Calculated properties

When the aqueous cleavage of the Si-O bond of Si(OH)2-O in the ring Si(OH)2O(SiH2O) (a cluster model of strained SiO2) by water (3 further explicit waters, in pure water, associative path) is calculated with DLPNO-CCSD(T)/CBS//B3LYP-D4 plus ωB97M-V/SMD solvation (remark: this method missed its lab check), the relative Gibbs energy of the pre-reactive complex (25 °C, separated reactants as zero) is 11.4 kJ mol⁻¹, the ΔG of TS1 for Si-O bond formation at 25 °C with respect to the separate reactants is 24.5 kJ mol⁻¹, the G(first intermediate, adduct) − G(separated reactants) at 25 °C is 7.3 kJ mol⁻¹, the Gibbs energy ΔG of the 2nd intermediate (addition complex) relative to the infinitely separated reactants at 25 °C is 27.7 kJ mol⁻¹, the ΔG‡ for Si-O bond cleavage via TS3 measured from the separated reactants at 25 °C is 39.9 kJ mol⁻¹ and the ΔG(separated reactants → product complex) at 25 °C is -87.2 kJ mol⁻¹. We ran r2SCAN ΔSCF on Ti on Ga's site in wurtzite GaN (P63mc) (charge +1, atom: Ga with 4 N at 1.94 to 1.99 Å, 3.2 Å from the defect) (remark: such values missed their lab check, which had only other elements) and found that its Ga 2p core-level binding energy shift from the defect-free crystal is 0.47 eV, its initial-state Ga 2p binding-energy shift with respect to the pristine crystal is 0.50 eV and its core-hole screening component of the gallium 2p XPS chemical shift vs. the defect-free crystal is -0.03 eV. We ran hybrid DFT (HSE06) on CaCu5-type YCu5 (remark: not checked against measurements) and found that its ρλ along the a axis at constant λ is 13.4 ×10⁻¹⁶ Ω m², its ρλ along the c axis at constant λ is 6.27 ×10⁻¹⁶ Ω m² and its (ρ₀λ)_avg, average over transport directions, constant mean free path is 9.70 ×10⁻¹⁶ Ω m². We ran LAK ΔSCF on r2SCAN geometries on an O atom (bonded to 2 Hf at 2.02 to 2.04 Å and 1 La at 2.45 Å; bonded to the added La; 4.9 Å into the monoclinic HfO2(001) from the electrode's outer plane) at La on Hf's site (2.8 Å into the monoclinic HfO2(001) from the electrode's outer plane) in a stack of (001)-oriented monoclinic HfO2 between (001)-oriented Ti3AlC electrodes (remark: atoms' shifts narrowly missed their lab check; one small model of the interface; the stack's own moments are left out) and found that its defect-induced shift in the O 1s binding energy of the same atom is -0.35 eV. When atomic fluorine adsorbed on iridium (111) with carbon preadsorbed at 3.9 atoms/nm² (surface cell area 1.03 nm²) is calculated with rev-vdW-DF2 (remark: the search may have missed a lower arrangement of the layer), the Bader net charge Q_ads is -0.56 e, the work function change upon adsorption, ΔΦ is 0.34 eV and the top harmonic vibrational frequency of the adsorbed species is 501 1/cm. When a tungsten atom occupying an indium lattice site (W_In) in InP (+1 charge state with 2 unpaired e⁻, excluding scattering by free carriers) is calculated with HSE06 (partly with r2SCAN force constants) + T-matrix and Boltzmann transport (remark: the same calculation in r2SCAN missed its lab check on dopants that give free carriers; the defect's scattering is probably a little low; leaves out scattering by the defect's spin or reorientation), the lattice contribution to the thermal conductivity at room temperature with 1 × 10¹⁷ defects per cm³ is 71.6 W/m-K, the phononic thermal conductivity at room temperature with 1 × 10¹⁸ defects per cubic centimeter is 70.8 W/m-K, the lattice thermal conductivity at room temperature for a defect concentration of 1 × 10¹⁹ cm⁻³ is 63.9 W/m-K, the κ_latt(300 K) at a defect concentration of 1×10²⁰ cm⁻³ is 38.3 W/m-K and the 300 K lattice thermal conductivity at a defect density of 1E21 cm-3 is 15.7 W/m-K. When magnesium at a substitutional site (Mg_Rh) in Rh is calculated with DFT (r2SCAN) (remark: the same calculation in PBEsol missed its lab check), the relaxation volume ΔV_rel is 1.6 Å³, the dE_f/dε for biaxial strain in the (111) plane, tension positive is -42 meV/% and the dE_f/dε (uniaxial stress ∥ [100], tensile ε > 0) is -11 meV/%. We ran DFT-LDA on wurtzite AlN alloyed with Ti at 4.17% of the metal sites and C at 4.17% of the non-metal sites (zero stress, single Al46Ti2C2N46 SQS, homogeneous polarization switching via the nonpolar h-BN-like phase) (remark: the same calculation in r2SCAN+rVV10 missed its lab check; real films switch at far lower fields) and found that its forward intrinsic coercive field (maximum-slope estimate from the switching path) is 24.5 MV/cm and its backward intrinsic coercive field (maximum-slope estimate from the switching path) is 22.4 MV/cm. We ran RPBE on an atom of arsenic in place of silicon at the coincidence boundary between Si-terminated (111) CoSi2 and Ta-terminated (0001) TaN of the WC structure type (areal solute density 1/0.86 nm⁻², commensurate 7:12 surface cells, θ = 10.9°, ε(TaN) = -2.2%, -2.2%) (remark: the same calculation in r2SCAN missed its lab check; an idealized interface, with no sites tried inside the TaN; the conductor would break within itself first) and found that its ΔW_sep per solute atom (Rice-Wang), solute on the TaN fracture surface, negative for embrittlement is -1.48 eV. We ran DFT (PBEsol) on V (Im-3m) and found that its lattice parameter a is 2.959 Å. As measured, it has a = 3.03 Å (bcc). When Ga on Si's site at the intrinsic stacking fault on (111) in Si (Fd-3m) (charge 0, with its carrier, as in a heavily doped crystal, relative to its site in the bulk) is calculated with HSE06 on r2SCAN geometries (VASP) (remark: not checked against measurements; the cell has little or no gap; may be wrong, to judge by measurements), the relative energy of the site with local hexagonal stacking at a distance of 0.4 Å from the middle of the fault is -0.132 eV and the relative energy of the site with local hexagonal stacking at a distance of 2.8 Å from the middle of the fault is -0.102 eV. When an O vacancy in amorphous InGaZnO4 (168-atom sample no. 8, Fermi level at the conduction band minimum, against ½O2) is calculated with HISS (remark: a learned potential made the glass; not checked against measurements), the E_f at the most stable site (q = 0) is 2.35 eV.